Computed values

We ran LAK on In4AlN2As3 in C2 and found that its effective mass of electrons is 0.05 m0.
We ran DFT (PBEsol) on CdZnSn2O6 in R3 (on the lattice of CdZnGe2O6) and found that its effective mass of electrons is 0.24 m0.
When Al2InGaO6 in R3 is calculated with DFT (PBEsol), the effective mass of electrons is 0.29 m0.
We ran DFT (PBEsol) on a free-standing 2D crystal of ScSnSbS4 (remark: doubtful: differences from other cells or methods may come from unequal k-meshes, smearings or other settings) and found that its effective mass of electrons is 0.79 m0.
When Cd2VAsO7 in C2/m (shear strain of +5.4% between the [100] and [010] directions) is calculated with DFT-LDA (remark: doubtful), the effective mass of electrons is 1.95 m0.
We ran DFT-LDA on MgBi2TiO6 in R3 and found that its effective mass of electrons is 0.88 m0.
When ordered WS0.75Se1.25 in P3m1 ((0001)-plane biaxial strain: +1%) is calculated with revTPSS, the effective mass of electrons is 0.41 m0.
We ran DFT (PBE) on GeHf5N8 in I-4 ((001)-plane biaxial strain: -0.75%) and found that its effective mass of electrons is 0.67 m0.
When In5GaSe5S in P3m1 is calculated with PBE+D3(BJ) (remark: doubtful: the gap is so narrow that the bands may be inverted), the effective mass of electrons is 0.07 m0.
We ran DFT (PBE) on Mg2Zn4SSe5 in P3m1 and found that its effective mass of electrons is 0.14 m0.
We ran DFT (PBEsol) on R-Nb2O5 in C2/m (uniaxially strained by +2% along [100], zero transverse strain) and found that its effective mass of electrons is 0.58 m0. When unstrained Nb2O5 (phase not stated) is measured, the electron mass is 3 m_e (density-of-states).
We ran DFT (PBEsol) on Sr2HfTiO6 in P4/mmm and found that its effective mass of electrons is 0.64 m0.
We ran r2SCAN meta-GGA on YScGaN3 in Imm2 and found that its effective mass of electrons is 0.39 m0.
We ran PBE+U on GeZrO4 in Pc and found that its effective mass of electrons is 0.94 m0.
When Li2MnV3O8 in R3m (-0.5% uniaxial strain along [0001]) is calculated with DFT (PBE) (remark: doubtful: the gap is so narrow that the bands may be inverted), the effective mass of electrons is 1.70 m0.
When Li3Cl2F in I4/mmm is calculated with PBE+D3(BJ), the effective mass of electrons is 0.56 m0.
We ran DFT (PBE) on Al6P2NAs3 in P31m and found that its effective mass of electrons is 0.17 m0.
When B6O in R-3m (+0.8% uniaxial strain along [1-100]) is calculated with DFT (PBEsol), the effective mass of electrons is 0.34 m0.
We ran DFT (PBE) on Cd2ZnSeTe2 in Imm2 ((100)-plane biaxial strain: +2%) (remark: doubtful: the gap is so narrow that the bands may be inverted) and found that its effective mass of electrons is 0.04 m0.
We ran GFN1-xTB (tight binding) on a free-standing 2D crystal of ordered MoSe0.5S1.5 (biaxially strained in plane by -0.8%) and found that its effective mass of electrons is 0.56 m0.
We ran DFT-LDA on SrCaHf2O6 in I-42m (-1.2% biaxial strain in the (001) plane) and found that its effective mass of electrons is 0.94 m0.
We ran GFN1-xTB (tight binding) on wurtzite SiC (shear strain of +2.25% between the [1-100] and [0001] directions) and found that its effective mass of electrons is 0.55 m0. Measurements on unstrained SiC (α, wurtzite, P63mc) find an electron mass of 0.6 m_e.
When Al6Sb5As in Pm (+3% uniaxial strain along [100]) is calculated with DFT (PBEsol), the effective mass of electrons is 0.11 m0.
We ran LAK on tetragonal LaOCl in P4/nmm and found that its effective mass of electrons is 0.78 m0.